## AgNSc3 (I4/mcm, tetragonal)
r²SCAN results
E_f: -1.02 eV atom⁻¹

## Ca2TaMoO6 (P21/c)
r2SCAN+U results
b-axis hole effective mass: 2.2 m₀
hole eff. mass (2° from a): 3.4 m₀
hole effective mass at 2° from the normal to the ab plane: 32 m₀